Computed values

r²SCAN run on cubic iridium (space group #225), Cl-O pair (both atoms off-center substitutionals on Ir sites), 108-atom supercell, d(Cl–O) = 2.48 Å, site separation 2.72 Å, no common host neighbours, Cl coordinated by 3 Ir, O by 3 Ir (remark: this method missed its lab check on indium's pairs in Cu and Ag; may include binding to the vacancies beside the guests; the interaction reaches far, so further shells and periodic images may matter) finished: E_bind (> 0 attractive, < 0 repulsive) = 1.502 eV
PBEsol on r²SCAN+rVV10 geometries run on a shorted capacitor of polar (Pca21) Hf0.5Zr0.5O2 (111) between Ir(111) electrodes, 6 cation planes thick, ordered alloy, fcc Ir strained to fit the film, abrupt single-domain model, polarization counted from cubic fluorite, with 1 O added for each outermost cation at its top interface, at the top electrode (remark: the same calculation in r2SCAN+rVV10 missed its lab check; includes any change in the interface's bonding) finished: Φn(P away from electrode) − Φn(P toward electrode) = 0.09 eV
optB88-vdW//rev-vdW-DF2 run on reaction SiH3Cl* → SiH3* + Cl* on Si-terminated TaSi2(10-12) precovered with 9.2 Cl per nm², A = 1.53 nm² (remark: the same calculation in rev-vdW-DF2 missed its lab check on clean surfaces' barriers; the surface itself rearranges; the layer rearranges into a higher form than its reference, and a lower one may exist; an adsorbed state may be short-lived; the layer has a lower arrangement that the search missed; the barrier may be too high, as the path starts above the reactants' lowest state; counts from the reactant's rearranged layer; the top may be too high, as its layer is in a higher form than the reactant's; may include a further rebuilding of the surface; the layer is metastable) finished: Ea of the reverse step, with the products adsorbed apart as the reference = 1.40 eV
RPBE on r²SCAN geometries run on Ti3SiC2 (space group P63/mmc), Ag on Ti's site, the lowest of the inequivalent sites (remark: not checked against measurements) finished: solution energy of Ag relative to bulk Ag and bulk Ti = 4.39 eV
DD-PBE0 on HSE06 geometries run on germanium, Co(Ge) defect, at the measured lattice, charge -2, spin 3/2, about Td symmetry, nucleus: Ge with 4 Ge at 2.45 to 2.46 Å, 8.01 Å from the atom with the most spin, mean of 12 alike (remark: the isotropic part lacks core polarization) finished: a_iso(⁷³Ge) = -1.86 MHz, ⁷³Ge dipolar hyperfine constant T (A∥ = a_iso + 2T) = -0.12 MHz
HSE06 run on interstitial H close to the interfaces between SiO2 and both polar basal faces of 4H-SiC (model 3), 1.4 Å into the amorphous SiO2 from interface 1, the Si face, (0001), of 4H-SiC against SiO2, bonded to 1 C at charge +1, bonded to 1 C at charge -1 (remark: one site in one model; its rebonding leaves an atom further out short of a bond; this method missed its lab check; includes rebonding) finished: E_opt(0 → -1) above EV of 4H-SiC = 3.50 eV, E_rel (q: 0 → -1, after the vertical transition) = 0.73 eV, E_opt(-1 → 0) above EV of 4H-SiC = 1.67 eV, E_rel (q: -1 → 0, after the vertical transition) = 1.10 eV, configuration-coordinate difference ΔQ between the 0 and -1 charge states = 2.9 amu^½ Å
r²SCAN run on hexagonal La2O3 (space group P-3m1), Ge on La's site next to a vacancy of O, charge +3, on the O site with 6 La at 2.73 Å and the O site with 4 La at 2.37 to 2.45 Å finished: Bader effective charge of an individual O atom at a distance of 4.7 Å from the defect center = -1.38 e, Bader effective charge of an individual La atom at a distance of 4.8 Å from the defect center = 2.09 e, Bader effective charge of an individual O atom at a distance of 5.0 Å from the defect center = -1.37 e, Bader effective charge of an individual O atom at a distance of 5.2 Å from the defect center = -1.37 e, Bader effective charge of an individual La atom at a distance of 5.4 Å from the defect center = 2.12 e
PBEsol ΔSCF on r²SCAN+rVV10 geometries run on amorphous InGaZnO4 with 6.9 OH per nm², surface O atom (bonded to Ga and In, and to Zr of the adsorbate; 0.4 Å below the adsorbate-free surface's top heavy atom) beside the adsorbed product of the step O-Zr(C5H5)(NMe2)2* + H2O → O-Zr(C5H5)(NMe2)(OH)* + HNMe2 (earlier: ZrCp(NMe2)3 binds at O-H and loses NMe2 as HNMe2), coverage 0.86 per nm² (remark: its lab check passed, but had no case like this; one small patch, and a learned potential made the glass; the surface is metastable, as it has a lower form; the product may have lower forms) finished: O 1s BE (vs. E_vac of the adsorbate-free surface, one-point calibration to experiment) = 534.89 eV, O 1s core-level shift with respect to the substrate line = 0.24 eV
RPBE on rescaled rev-vdW-DF2 geometries run on layer of atomic N on the Mo/Si-terminated tetragonal MoSi2(110) surface, 5.6 N atoms per nm² (remark: the same calculation in rev-vdW-DF2 missed its lab check on pure metals) finished: average adsorption energy per N atom relative to NH3(g) − 3/2 H2(g), negative if exothermic = 0.41 eV
r²SCAN+rVV10 on rescaled r²SCAN geometries run on TiSi2 (space group Cmcm), interstitial N, most stable site, N next to 3 Si and 2 Ti, N taken from NH3 with release of H2 (remark: not checked against measurements) finished: solution energy E_sol excluding zero-point energy = 2.02 eV, solution energy including r2SCAN zero-point energy = 1.61 eV
PBEsol ΔSCF on r²SCAN+rVV10 geometries run on (0001)-oriented β-Si3N4 with surface concentrations of 6.0 × 10¹⁴ NH2/cm² and 6.0 × 10¹⁴ NH/cm², C atom (in C5H4F3O2, which has no bond to the surface; bonded to O and 2 C; one of 2 alike) of reacted trifluoroacetylacetone (enol) (split into C5H4F3O2 (with no bond to the surface) and H (on N)), coverage = 0.67/nm2 (remark: its lab check passed, but had no case like this; other products may be lower) finished: C 1s BE (vs. E_vac of the adsorbate-free surface, one-point calibration to experiment) = 290.78 eV
r²SCAN run on amorphous In-Ga-Zn-O (In:Ga:Zn = 10:1:1), O atom (bonded to 3 In and 1 Zn; 3.89 Å from the defect) at an O vacancy holding one H (charge -1; as H on metal; the missing O was bonded to 3 In and 1 Zn; nearest metals In at 2.1 Å, In at 2.1 Å, Zn at 2.2 Å, In at 2.6 Å and Zn at 3.7 Å) (remark: such values missed their lab check; a learned potential made the glass; it may ionize in a larger cell; metals trap two of the electrons, and in HSE06 such forms are almost never as stable as charge +1) finished: electric quadrupole coupling constant C_Q of the O-17 nucleus = 3.22 MHz, quadrupolar asymmetry parameter ηQ = 0.59